DFT results

Within LDA (VWN), MgSnSe2 (P4/mmm) is found to have a density of states N(E) averaged over approximately E_F ± 0.2 eV of 0.099 states/eV per atom.
MgLa3Mn (Pm-3m) was studied in r2SCAN meta-GGA, where its density of states N(E) averaged over approximately E_F ± 0.2 eV equals 1.222 states/eV per atom.
TaHfC₂ (R3̄m) (-2% equibiaxial strain in (101̄0)) was studied in rev-vdW-DF2, where its density of states N(E) averaged over approximately E_F ± 0.2 eV equals 0.261 states/eV per atom, its mean Fermi velocity ⟨v_F⟩ equals 7.639 10⁵ m/s, its elastic strain energy equals 19.25 meV/atom and its average in-plane stress (σ_xx + σ_yy)/2 (tensile > 0) equals -13.85 GPa.
Within WC, RuZrTi₂N₄ (P6̄m2) (at a pressure of 3 GPa) is found to have a density of states N(E) averaged over approximately E_F ± 0.2 eV of 0.668 states/eV per atom.
Within PBEsol+SOC, Fe₂ZnSe₄ (C2/m) is found to have a density of states N(E) averaged over approximately E_F ± 0.2 eV of 0.537 states/eV per atom, a maximum atom-resolved spin moment of 1.002 μB and a largest magnitude of the atomic orbital moment μ_L of 0.033 μB.
CuRuCaSi₂ (I4̄m2) (-1% equibiaxial strain in (001)) was studied in WC+SOC, where its density of states N(E) averaged over approximately E_F ± 0.2 eV equals 0.546 states/eV per atom.
Within DFT (PBEsol), Sc₄As₂SbSe (P2/m) (+2.4% equibiaxial strain in (001)) is found to have a density of states N(E) averaged over approximately E_F ± 0.2 eV of 0.302 states/eV per atom, an elastic strain energy of 10.39 meV/atom and an average in-plane stress (σ_xx + σ_yy)/2 (tensile > 0) of 3.313 GPa.
TiNbSi4 (F222) (-3.6% uniaxial strain along [010], other dimensions held) was studied in DFT (PBEsol), where its density of states N(E) averaged over approximately E_F ± 0.2 eV equals 0.254 states/eV per atom, its elastic strain energy equals 21.88 meV/atom and its σ_uniaxial (tensile > 0) equals -14.25 GPa.
Cu₃Ir (C2/m) (-1% equibiaxial strain in (001)) was studied in DFT (PBEsol), where its density of states N(E) averaged over approximately E_F ± 0.2 eV equals 0.683 states/eV per atom, its mean Fermi velocity ⟨v_F⟩ equals 3.785 10⁵ m/s, its elastic strain energy equals 1.924 meV/atom and its average in-plane stress (σ_xx + σ_yy)/2 (tensile > 0) equals -2.372 GPa.
Al₆NbTi (C2/m) was studied in revTPSS, where its density of states N(E) averaged over approximately E_F ± 0.2 eV equals 0.333 states/eV per atom.
Within DFT (PBEsol), NiAs-type SnIr (+1.5% equibiaxial strain in (112̄0)) is found to have a density of states N(E) averaged over approximately E_F ± 0.2 eV of 0.386 states/eV per atom, a mean Fermi velocity ⟨v_F⟩ of 7.909 10⁵ m/s, an elastic strain energy of 5.737 meV/atom and an average in-plane stress (σ_xx + σ_yy)/2 (tensile > 0) of 3.154 GPa.
Within rev-vdW-DF2, VTiNbS6 (Cm) is found to have a density of states N(E) averaged over approximately E_F ± 0.2 eV of 0.558 states/eV per atom, a spin polarization around the Fermi energy of 0.38 % and a maximum atom-resolved spin moment of 0.923 μB.
CdCaSr₄ (P4/mmm) was studied in r2SCAN meta-GGA, where its density of states N(E) averaged over approximately E_F ± 0.2 eV equals 1.168 states/eV per atom, its Voigt–Reuss–Hill shear modulus equals 7.84 GPa, its Hill-averaged Young's modulus equals 20.17 GPa, its elastic stiffness constant C11 equals 27.47 GPa, its elastic stiffness constant C12 equals 7.45 GPa and its elastic stiffness constant C13 equals 12.94 GPa.
ZnSe (P6₃/mmc) was studied in DFT (PBEsol), where its density of states N(E) averaged over approximately E_F ± 0.2 eV equals 0.157 states/eV per atom, its mean Fermi velocity ⟨v_F⟩ equals 3.542 10⁵ m/s and its energy relative to the rock-salt phase equals 13.99 meV/atom.
Within r²SCAN+SOC, ZnTa₂C (R3̄m) is found to have a density of states N(E) averaged over approximately E_F ± 0.2 eV of 0.203 states/eV per atom and a mean Fermi velocity ⟨v_F⟩ of 3.735 10⁵ m/s.
Within DFT (PBEsol), Al₂Co (Fm3̄m) is found to have a density of states N(E) averaged over approximately E_F ± 0.2 eV of 0.633 states/eV per atom, a mean Fermi velocity ⟨v_F⟩ of 5.625 10⁵ m/s, a Voigt–Reuss–Hill shear modulus of 52.15 GPa, a Hill-averaged Young's modulus of 137.4 GPa, an elastic stiffness constant C11 of 202.8 GPa and an elastic stiffness constant C12 of 86.80 GPa.